formula  symmetry  system  functional  remark  result
KH  Fm-3m  neutral H vacancy, 32-atom cell  PBEsol  -  net spin magnetic moment per cell 1 Bohr magnetons; largest on-site spin moment 0.014 Bohr magnetons
2H-copper aluminum oxide  P6$_{3}$/mmc  Mn$_{Al}$ defect, 1-in-8 replacement  DD-r2SCANH  -  net spin magnetic moment per cell 4 Bohr magnetons; largest on-site spin moment 3.817 Bohr magnetons
Al$_{3}$GaIn$_{2}$P$_{6}$  Pm  neutral V$_{Al}$ defect (site 1 of 3), 24-site supercell  mBEEF  doubtful: the moment doesn't fit the electron count, so bands are partly filled on this k-mesh  net spin magnetic moment per cell 1.219 Bohr magnetons; largest on-site spin moment 0.330 Bohr magnetons
AlNiScO$_{4}$  Imma  neutral V$_{Sc}$ defect, 28-site supercell  PBEsol  not the ground state  net spin magnetic moment per cell 5 Bohr magnetons; largest on-site spin moment 0.957 Bohr magnetons
RbCsBrI  P4/mmm  Te$_{I}$ defect, dopant: Te, 12.5%  r2SCAN  -  net spin magnetic moment per cell 1 Bohr magnetons; largest on-site spin moment 0.451 Bohr magnetons
Ca$_{3}$AsP$_{2}$  P-62m  neutral V$_{P}$ defect, 36-site supercell  r2SCAN  -  net spin magnetic moment per cell 1 Bohr magnetons; largest on-site spin moment 0.055 Bohr magnetons
Al$_{4}$Ga$_{4}$As$_{7}$Sb  Cm  neutral V$_{As}$ defect (site 3 of 7), 32-site supercell  LDA  doubtful  net spin magnetic moment per cell 0.001 Bohr magnetons; largest on-site spin moment 0.000 Bohr magnetons
spinel GeCu2O4  I41/amd  Se substituting for Cu, 1 in 8  LDA  not the ground state; doubtful: the run may have ended in a false, metastable or unconverged electronic or spin state  net spin magnetic moment per cell 0.000 Bohr magnetons; largest on-site spin moment 0.000 Bohr magnetons
half-Heusler TiPtGe  F-43m  La substituting for Ti, 1 in 8  r2SCAN  doubtful: the moment doesn't fit the electron count, so bands are partly filled on this k-mesh  net spin magnetic moment per cell 0.774 Bohr magnetons; largest on-site spin moment 0.082 Bohr magnetons
B-tantalum pentoxide  -  Se$_{Ta}$ defect, 1-in-12 replacement  r2SCAN+D3(BJ)  -  net spin magnetic moment per cell 1 Bohr magnetons; largest on-site spin moment 0.166 Bohr magnetons
CaAg2C2O6  R-3  Pb substituting for Ag, 1 in 8  PBEsol  -  net spin magnetic moment per cell 0.999 Bohr magnetons; largest on-site spin moment 0.143 Bohr magnetons
scandium thiophosphate (ScPS$_{4}$)  -  Sn$_{Sc}$ defect in a sheet, 1-in-6 replacement  LDA  -  net spin magnetic moment per cell 1 Bohr magnetons; largest on-site spin moment 0.237 Bohr magnetons
Zn$_{2}$MgS$_{2}$Se  P3m1  Cl$_{S}$ defect (site 4 of 4), 1-in-16 replacement  WC  doubtful  net spin magnetic moment per cell 0.001 Bohr magnetons; largest on-site spin moment 0.000 Bohr magnetons
AlGa$_{3}$P$_{3}$Sb  P3m1  Ni$_{Ga}$ defect (site 2 of 6), 1-in-18 replacement  r2SCAN  doubtful  net spin magnetic moment per cell 1 Bohr magnetons
Sr$_{2}$CN$_{2}$F$_{2}$  P-3m1  S$_{F}$ defect, 1-in-8 replacement  HLE17  -  net spin magnetic moment per cell 1.016 Bohr magnetons; largest on-site spin moment 0.394 Bohr magnetons
SnMn$_{2}$ZnO$_{6}$  R3  Se$_{O}$ defect (3-fold site), 1-in-24 replacement  optB88-vdW+U  -  net spin magnetic moment per cell 32 Bohr magnetons; largest on-site spin moment 4.160 Bohr magnetons
Al$_{3}$In$_{2}$P$_{5}$  Cm  neutral In$_{P}$ defect (site 5 of 5), 30-site supercell  N12  doubtful: the moment doesn't fit the electron count, so bands are partly filled on this k-mesh  net spin magnetic moment per cell 0.549 Bohr magnetons; largest on-site spin moment 0.086 Bohr magnetons
zircon-type lutetium orthovanadate  -  Pd$_{V}$ defect, 1-in-6 replacement  AK13  -  net spin magnetic moment per cell 1 Bohr magnetons; largest on-site spin moment 0.383 Bohr magnetons
Ni$_{4}$ZrHf$_{2}$Sb$_{4}$  I-42m  Co$_{Ni}$ defect, 1-in-16 replacement  r2SCAN  -  net spin magnetic moment per cell 1 Bohr magnetons; largest on-site spin moment 1.085 Bohr magnetons
Rh12CoNi3  P4/mmm  Ir substituting for Rh (site 1 of 5), 8.33% Ir  PBEsol  doubtful  net spin magnetic moment per cell 7.555 Bohr magnetons
RuNa$_{4}$H$_{6}$  R-3c  Mn$_{Ru}$ defect, 1-in-4 replacement  DD-PBE0  -  net spin magnetic moment per cell 1 Bohr magnetons; largest on-site spin moment 1.156 Bohr magnetons
Zr$_{3}$HfO$_{8}$  C222  neutral V$_{Zr}$ defect (site 1 of 2), 36-site supercell  r2SCAN+D3(BJ)  -  net spin magnetic moment per cell 4 Bohr magnetons; largest on-site spin moment 0.727 Bohr magnetons
CdCo$_{3}$N  Pm-3m  O$_{N}$ defect, 1-in-7 replacement  r2SCAN  doubtful: the cells may differ in a second way, such as a distortion that only some of them made, so their differences needn't come from the stated change  net spin magnetic moment per cell 27.93 Bohr magnetons; largest on-site spin moment 1.369 Bohr magnetons
PdIn  Pm-3m  Cr substituting for Pd, 1 in 16  AM05  doubtful  net spin magnetic moment per cell 3.506 Bohr magnetons
GaAl3PAs3  P3m1  neutral As vacancy (next to 3 Al and 1 Ga), 32-atom cell  PBEsol  doubtful: the moment doesn't fit the electron count, so bands are partly filled on this k-mesh  net spin magnetic moment per cell 0.667 Bohr magnetons; largest on-site spin moment 0.052 Bohr magnetons
magnesium orthotitanate (Mg$_{2}$TiO$_{4}$)  Pbam  neutral Mg$_{Ti}$ defect, 28-site supercell  PBEsol  doubtful: the moment doesn't fit the electron count, so bands are partly filled on this k-mesh  net spin magnetic moment per cell 1.549 Bohr magnetons; largest on-site spin moment 0.172 Bohr magnetons
Ag2GeS3  Cm  Be substituting for Ge, 1 in 6  DD-r2SCANH  doubtful  net spin magnetic moment per cell 2 Bohr magnetons
barium titanate (BaTiO$_{3}$)  C222$_{1}$  Co$_{Ti}$ defect (site 1 of 2), 1-in-6 replacement  r2SCAN  -  net spin magnetic moment per cell 5 Bohr magnetons; largest on-site spin moment 3.246 Bohr magnetons
chalcopyrite CuBS$_{2}$  -  Pt$_{B}$ defect, 1-in-8 replacement  r2SCAN+rVV10  -  net spin magnetic moment per cell 1 Bohr magnetons; largest on-site spin moment 0.290 Bohr magnetons
Sc11Ti2Cu13O26  P-1  close pair  r2SCAN+D3(BJ)-ATM  -  net spin magnetic moment per cell 2 Bohr magnetons; largest on-site spin moment 0.730 Bohr magnetons
RbTl2InBr4  P2/m  neutral Tl-on-Br antisite (next to 1 In, 2 Rb and 3 Tl), 32-atom cell  mBEEF  doubtful  net spin magnetic moment per cell 2.003 Bohr magnetons; largest on-site spin moment 0.282 Bohr magnetons
rock-salt calcium oxide  Fm-3m  Re$_{Ca}$ defect, 1-in-16 replacement  LDA  -  net spin magnetic moment per cell 1 Bohr magnetons; largest on-site spin moment 0.795 Bohr magnetons